Simulation summary

Within r2SCAN + T-matrix and Boltzmann transport, platinum incorporated on the silicon sublattice in 4H-CSi (4H phase, 1×10²⁰ cm⁻³ defects on Si h sites, charge state +2, without free-carrier scattering, orientationally averaged) (remark: this method missed its lab check on dopants that give free carriers; the defect's scattering is probably a little low) is found to have a lattice thermal conductivity reduction at 300 K of 68 % and a defect-induced thermal resistivity at 300 K of 5.0 m K/kW.